Computed values

At the LAK on r2SCAN geometries level, an O atom (bonded to 1 In, 1 Ga and 1 Zn; 3.82 Å from the defect) at an O vacancy holding two H (charge 0; as two H on metals; the missing O was bonded to 4 In; nearest metals In at 2.1 Å, In at 2.3 Å, In at 2.3 Å, In at 2.5 Å and Zn at 3.5 Å) in amorphous InGaZnO4 with a low mass density of 5.53 g cm⁻³ (remark: such values missed their lab check; a learned potential made the glass; the structure isn't a minimum in HSE06) shows a C_Q (e²qQ/h) of ¹⁷O of 5.03 MHz.